amorphous oxide with a metal composition of In:Ga:Zn = 1:3:6, O atom (neighbours Zn at 1.94 Å (which has 3 O), Zn at 1.97 Å (4 O), Zn at 2.00 Å (4 O), Zn at 2.12 Å (5 O); 3.02 Å from the defect) at an O vacancy (charge +1; the missing O was bonded to 1 In, 1 Ga and 2 Zn; nearest metals Zn at 1.8 Å, Zn at 1.9 Å, Ga at 2.3 Å, In at 2.5 Å and Zn at 2.8 Å)
functional: LAK on r2SCAN geometries
remark: not checked against measurements; a learned potential made the glass; this form is never the stable one in HSE06
isotropic ¹⁷O hyperfine coupling: -48.8 MHz
principal ¹⁷O hyperfine value (smallest in size): -39.3 MHz
principal ¹⁷O hyperfine value (middle in size): -39.4 MHz
principal ¹⁷O hyperfine value (largest in size): -67.8 MHz

SiIOC(CH3)(CHC(CH3)(O))(a) fragmentation to acac(a) + SiI(a) on (111)-oriented CoSi2 with a terminating layer of Si, acac: acetylacetonate
functional: optB88-vdW//rev-vdW-DF2
remark: not checked against measurements
reaction energy (each species adsorbed separately): 0.45 eV

diamond cubic elemental silicon, substitutional Cu (Cu_Si), charge -2, spin 1/2, about Cs symmetry, nucleus: Si with 4 Si at 2.36 to 2.37 Å, 2.37 Å from the atom with the most spin, mean of 2 alike
functional: HSE06
remark: the isotropic part lacks core polarization
isotropic ²⁹Si hyperfine coupling a: -12.5 MHz
axial ²⁹Si hyperfine coupling b (A∥ = a + 2b): -2.52 MHz

4H-SiC [P63mc], La on C's site, on the 2b site with 4 Si neighbours at a mean 1.88 Å
functional: r2SCAN with HSE06 band edges
remark: a charge may not be stable; this method missed its lab check
highest stable charge: 5 e

aqueous SiH3-Cl + OH⁻ reaction (Si-Cl bond broken), direct mechanism with no adduct intermediate, 3 additional explicit waters, etchant concentration 1 mol/L
functional: ωB97M-V/C-PCM//B3LYP-D4
remark: this method missed its lab check; rough, as its top isn't a saddle
Gibbs energy barrier at 25 °C (largest rise from the reactants or any minimum reached first): 37.9 kJ/mol
log10 of the Eyring rate per bond in s⁻¹ (25 °C, 1 mol/L of etchant): 6.2

amorphous SiO2 of low density, one H2O molecule, at one cell's lowest site, centred 2.99 Å from the nearest atom of the undisturbed glass, closest contact H to O 2.39 Å, at rest
functional: r2SCAN+rVV10
remark: the glass is a bond-switching model
harmonic wavenumber of the guest with the glass held still (highest mode): 3830 cm-1
harmonic wavenumber of the guest with the glass held still (2nd highest mode): 3740 cm-1
harmonic wavenumber of the guest with the glass held still (3rd highest mode): 1610 cm-1
harmonic wavenumber of the guest with the glass held still (4th highest mode): 360 cm-1
harmonic wavenumber of the guest with the glass held still (5th highest mode): 310 cm-1
harmonic wavenumber of the guest with the glass held still (6th highest mode): 260 cm-1

pristine cobalt (0001) substrate, O atom (bonded to 3 Co of the surface) of the adsorbed product of the step MoO2Cl2 → MoOCl2* + O*, adsorbate coverage of 1.19 per nm²
functional: r2SCAN+rVV10
remark: the product may have lower forms
shortest bond length O-Co (to the surface): 1.85 Å
longest bond length O-Co (to the surface): 1.87 Å
height above the adsorbate-free surface's top heavy atom: 1.2 Å

InGaZnO4 in the amorphous phase, Zn atom (neighbours O at 1.96, 1.96 and 2.04 Å; H at 1.63 Å; nearest metal Zn at 2.96 Å; 1.63 Å from the defect) at interstitial H (charge -1; as H on metal; nearest metals Zn at 1.6 Å, Zn at 1.7 Å, In at 3.2 Å, In at 3.2 Å and Ga at 3.3 Å)
functional: r2SCAN ΔSCF
remark: not checked against measurements; a learned potential made the glass; usually not the lowest form at this charge; without the cell's charged background, about 0.2 eV higher per unit of positive charge
core-level Zn 2p binding-energy shift (relative to its element's mean in the defect-free film): -0.17 eV

AlN (aluminium nitride) [P63mc], ordered substitutional alloy with Sn occupying 1/8 of the Al sites, wurtzite-type, uncharged Al7SnN8 cell in space group P3m1, under pure shear stress along [-12-10] on (10-10), remaining stresses relaxed
functional: PBEsol
true shear stress (at 1.4% shear strain): 0.72 GPa
true shear stress (at 2.4% shear strain): 1.67 GPa
true shear stress (at 3.5% shear strain): 2.65 GPa
true shear stress (at 7% shear strain): 5.92 GPa
true shear stress (at 10.5% shear strain): 8.97 GPa
true shear stress (at 14% shear strain): 11.6 GPa

H loss from CH3CH2CH2* to give CH3CHCH2* and H* on Si-terminated C49-TiSi2(021) (a axis shortest, b axis longest)
functional: optB88-vdW//rev-vdW-DF2
remark: not checked against measurements
reaction energy (each species adsorbed separately): 0.39 eV

PtSi (platinum monosilicide) [Pnma], (102) surface, outer planes as cut: Pt/Si/Pt/Pt at depths of 0.0/0.1/0.7/1.3 Å, axes: 5.7 × 3.6 × 6.0 Å
functional: RPBE//rev-vdW-DF2
remark: not checked against measurements
surface energy (at mid-range chemical potentials): 1.8 J/m²

single Ca adatom on the Ca-terminated (100) surface of C15-Al2Ca, lowest-energy termination, no surface reconstruction
functional: PBEsol + transition-state theory with r2SCAN vibrations
remark: the same calculation in r2SCAN missed its lab check on pure metals' adatoms; this ideal face wouldn't be stable in equilibrium
log10 of the defect's own diffusion coefficient in cm²/s at 300 °C (along the slower of two perpendicular surface axes): -7.8
log10 of the surface mass-transport diffusivity δD in cm³/s at 100 °C (along the slower of two perpendicular surface axes, stoichiometric crystal): -25.6
log10 of the surface mass-transport diffusivity δD in cm³/s at 300 °C (along the slower of two perpendicular surface axes, stoichiometric crystal): -19.9
log10 of the surface mass-transport diffusivity δD in cm³/s at 400 °C (along the slower of two perpendicular surface axes, stoichiometric crystal): -18.4